{"formula": "Cl adlayer on the Rh(100) surface", "case": "periodic surface cell of 1.16 square nanometres", "xc": "rev-vdW-DF2", "mean energy of formation per adsorbate from Cl₂(g) at 0.9 per nm² [eV]": -2.42, "mean energy of formation per adsorbate from Cl₂(g) at 3.4 per nm² [eV]": -2.39, "mean energy of formation per adsorbate from Cl₂(g) at 5.2 per nm² [eV]": -2.27, "mean energy of formation per adsorbate from Cl₂(g) at 6.9 per nm² [eV]": -2.17, "mean energy of formation per adsorbate from Cl₂(g) at 7.7 per nm² [eV]": -2.05, "mean energy of formation per adsorbate from Cl₂(g) at 8.6 per nm² [eV]": -1.95}
{"formula": "an adlayer of C2H5 on Al/Cu-terminated η2-CuAl(001) (axes b < c < a)", "case": "1.23 nm² cell", "xc": "optB88-vdW//rev-vdW-DF2", "remark": "not checked against measurements", "mean energy of formation per adsorbate from CH₄(g) and H₂(g) at 0.8 per nm² [eV]": 0.54, "mean energy of formation per adsorbate from CH₄(g) and H₂(g) at 2.4 per nm² [eV]": 0.59, "mean energy of formation per adsorbate from CH₄(g) and H₂(g) at 3.2 per nm² [eV]": 0.59, "mean energy of formation per adsorbate from CH₄(g) and H₂(g) at 4.1 per nm² [eV]": 0.60, "mean energy of formation per adsorbate from CH₄(g) and H₂(g) at 4.9 per nm² [eV]": 0.69, "mean energy of formation per adsorbate from CH₄(g) and H₂(g) at 5.7 per nm² [eV]": 0.77}
{"formula": "C adlayer on the Ir(100) surface", "case": "periodic surface cell of 1.19 square nanometres", "xc": "rev-vdW-DF2", "remark": "the surface itself rearranges; a forced packing, past saturation", "mean energy of formation per adsorbate from CH₄(g) and H₂(g) at 15.9 per nm² [eV]": 2.07}
{"formula": "P* adlayer on Al/Cu-terminated θ-CuAl₂(101)", "case": "periodic surface cell of 1.41 square nanometres", "xc": "r2SCAN+rVV10//rev-vdW-DF2", "remark": "not checked against measurements; the surface itself rearranges; may be far too high, as forms that rebuild the surface were set aside", "mean energy of formation per adsorbate from PH₃(g) and H₂(g) at 10.7 per nm² [eV]": -0.63, "mean energy of formation per adsorbate from PH₃(g) and H₂(g) at 12.8 per nm² [eV]": -0.54}
{"formula": "NH₂ adlayer/Al-terminated D0₂₃-ZrAl₃(110)", "case": "periodic surface cell of 1.47 square nanometres", "xc": "rev-vdW-DF2", "remark": "not checked against measurements; the surface itself rearranges; lies above a mixture of thinner and denser layers in rev-vdW-DF2", "mean energy of formation per adsorbate from NH₃(g) and H₂(g) at 8.2 per nm² [eV]": -0.85}
{"formula": "F-covered Ni₂Al₃(101̄1) surface with Al termination (atomic F adlayer)", "case": "periodic surface cell of 1.21 square nanometres", "xc": "r2SCAN+rVV10//rev-vdW-DF2", "remark": "not checked against measurements; the surface itself rearranges; at best metastable in rev-vdW-DF2; may be far too high, as forms that rebuild the surface were set aside", "mean energy of formation per adsorbate from F₂(g) at 16.5 per nm² [eV]": -4.75}
{"formula": "SiCl-covered Si/Ti-terminated Ti₅Si₃(0001)", "case": "periodic surface cell of 1.44 square nanometres", "xc": "r2SCAN+rVV10//rev-vdW-DF2", "remark": "not checked against measurements; at best metastable in rev-vdW-DF2; lies above a mixture of thinner and denser layers in rev-vdW-DF2; run without spin, with rev-vdW-DF2's change with spin added; the program warned about an electronic state", "E_f/adsorbate (mean) at 6.3 per nm², gas references SiH₄, HCl and H₂ [eV]": -1.40}
{"formula": "adlayer of EtCp on Al-terminated NiAl(100)", "case": "periodic surface cell of 1.0 square nanometres", "xc": "optB88-vdW//rev-vdW-DF2", "remark": "not checked against measurements", "mean energy of formation per adsorbate from CH₄(g) and H₂(g) at 1.0 per nm² [eV]": 4.58, "mean energy of formation per adsorbate from CH₄(g) and H₂(g) at 2.0 per nm² [eV]": 4.66, "mean energy of formation per adsorbate from CH₄(g) and H₂(g) at 3.0 per nm² [eV]": 4.87, "mean energy of formation per adsorbate from CH₄(g) and H₂(g) at 4.0 per nm² [eV]": 5.56}
{"formula": "EtCp-covered RuAl(110) with Al/Ru termination", "case": "periodic surface cell of 1.77 square nanometres", "xc": "optB88-vdW//rev-vdW-DF2", "remark": "not checked against measurements; a forced packing, past saturation", "mean energy of formation per adsorbate from CH₄(g) and H₂(g) at 4.5 per nm² [eV]": 6.43}
{"formula": "adlayer of atomic Ni on Ni/Si-terminated NiSi(010) (axes b < a < c)", "case": "periodic surface cell of 1.16 square nanometres", "xc": "rev-vdW-DF2", "remark": "not checked against measurements", "average formation energy per adsorbate with respect to solid Ni, 0.9 adsorbates/nm² [eV]": -0.43}